DFT results

Compound  Space group  Theory  Result
LiNi3AlO5  C2/m, No. 12  HSE06 hybrid DFT  magnetic moment 0.00 μ_B/atom
CsTaTe3  P63/mmc  r2SCAN+rVV10  bulk modulus K 22 GPa
Ba3MoN4  Pbca, No. 61  HSE06 hybrid DFT  calculated Eg (direct) 2.80 eV
Ti3GaC2  P63/mmc  PBEsol+DMFT at 600 K with a fixed double counting  smaller of the magnetic-ion shares of the valence and conduction band edge states in DMFT, taken as 0 when no gap exists or a wide band sets it 0.00 %
Ca3MgTe4  Cmmm, No. 65  r2SCAN meta-GGA  magnetic moment 0.00 μ_B/atom
Mg5VO6  C2/m, No. 12  HSE06 hybrid DFT  magnetic moment 0.00 μ_B/atom
SiAsS  P-1  G0W0 from r2SCAN (with r2SCAN's spin-orbit coupling added)  calculated minimum direct band gap (G0W0+SOC) 2.76 eV; calculated energy difference between the lowest direct and fundamental quasiparticle gaps (G₀W₀ including spin–orbit coupling) 0.39 eV
silver(I,III) oxide  P2_1/c, No. 14  HSE06 hybrid DFT  calculated Eg (direct) 1.09 eV